Computed values

crystal & space group & method & remark & result \\
\hline
CuAu$_{3}$ & #59 & GGA-PBEsol & - & bulk modulus B 172 GPa \\
Ti2Au2C & R-3m & MACE-MPA-0 (machine-learned potential) & without LO-TO splitting & highest Γ-point phonon frequency 468 cm⁻¹ \\